Computed values

Calculations on Pb2SSe (space group P3m1) with optB88-vdW (remark: doubtful: it includes the strain energy of another functional's geometry) yield an E_f of -0.6 eV atom⁻¹.
With PET-OMat-S+D3(BJ) (machine-learned potential), we obtain for In2Al3P4As (space group R3m) an E_f of -0.4 eV atom⁻¹.
Calculations on a sheet of BiSb3Te6 (space group Cm) (1 layer) with MACE-MPA-0+D3(BJ) (machine-learned potential) yield an E_f of -0.1 eV atom⁻¹.
With LDA, we obtain for In2Ga3P2As3 (space group Imm2) (remark: doubtful: it includes the strain energy of another functional's geometry) an E_f of -0.3 eV atom⁻¹.
With PBEsol, we obtain for MgZn3CdO5 (space group Cm) an E_f of -1.6 eV atom⁻¹.
Calculations on Ge3SnSi2N8 (space group C2) with WC (remark: doubtful: it includes the strain energy of another functional's geometry) yield an E_f of -0.4 eV atom⁻¹.
With PET-OMat-S (machine-learned potential), we obtain for RbK3Se2Br12 (space group P-4m2) an E_f of -1.0 eV atom⁻¹.
Calculations on PtNiGe2 (space group P21/m) with PBE (remark: doubtful: it includes the strain energy of another functional's geometry) yield an E_f of -0.4 eV atom⁻¹.
With PBEsol, we obtain for ZrSi2GeO8 (space group P2/m) an E_f of -2.6 eV atom⁻¹.
Calculations on Ta2MoCo (space group Fm-3m) with rev-vdW-DF2 (remark: doubtful: it includes the strain energy of another functional's geometry) yield an E_f of -0.1 eV atom⁻¹.
With LDA, we obtain for Cu4OS (space group P-43m) (remark: doubtful: it includes the strain energy of another functional's geometry) an E_f of -0.3 eV atom⁻¹.
Calculations on a freestanding sheet of In3AlGa2S6 with PBE+D3 (remark: doubtful: it includes the strain energy of another functional's geometry) yield an E_f of -0.6 eV atom⁻¹.
Calculations on PtPdSi2 (space group Pmc21) with r2SCAN yield an E_f of -0.6 eV atom⁻¹.
With PET-MAD-S 1.6 (machine-learned potential), we obtain for KAlTe2 (space group I4/mcm) an E_f of -1.0 eV atom⁻¹.
With PET-MAD-S 1.6 (machine-learned potential), we obtain for NiAs-type MoN (space group P63/mmc) an E_f of -0.3 eV atom⁻¹. Measurements on MoN (phase not stated) find a formation enthalpy of -70 kJ/mol, or -0.363 eV/atom.
With r2SCAN, we obtain for YGaAlN3 (space group Cc) (remark: doubtful: it includes the strain energy of another functional's geometry) an E_f of -1.4 eV atom⁻¹.
Calculations on In2Al2AsSb3 (space group Pmm2) with MACE-MPA-0 (machine-learned potential) yield an E_f of -0.2 eV atom⁻¹.
Calculations on Y2LuScO6 (space group R3) with SevenNet-l3i5 (machine-learned potential) yield an E_f of -3.5 eV atom⁻¹.
Calculations on W2MoPtTe8 (space group Pm) with r2SCAN (remark: doubtful: it includes the strain energy of another functional's geometry) yield an E_f of -0.2 eV atom⁻¹.
Calculations on AgCuAl2 (space group Pmmm) with LDA (remark: doubtful: it includes the strain energy of another functional's geometry) yield an E_f of -0.1 eV atom⁻¹.
With MACE-MPA-0+D3(BJ) (machine-learned potential), we obtain for In5GaAs6 (space group Pm) an E_f of -0.2 eV atom⁻¹.
Calculations on HfZrTi2NbN5 (space group Imm2) with MACE-MPA-0 (machine-learned potential) yield an E_f of -1.6 eV atom⁻¹.
Calculations on Mg2SnSiN4 (space group I-4) with LDA (remark: doubtful: it includes the strain energy of another functional's geometry) yield an E_f of -1.2 eV atom⁻¹.
Calculations on SnGeSe3S (space group Pm) with PBE+D3(BJ) yield an E_f of -0.3 eV atom⁻¹.